DFT results

At the r2SCAN+rVV10 level, Li2TiCl6 (C2/m) shows a mean atomic volume of 21.1 Å³/atom. At the PET-MAD, by classical dynamics level, LaNiF7 (P21) (element: F, temperature: 800, vacancies: 0) (remark: an upper limit) shows a log10 D*(F) at 800 K (value or upper limit, perfect crystal, universal-potential MD) of -7.35 cm²/s and a log ionic conductivity log₁₀ σ_F at 800 K, or its upper bound, from universal-potential MD simulations of the ideal crystal of -2.24 S/cm.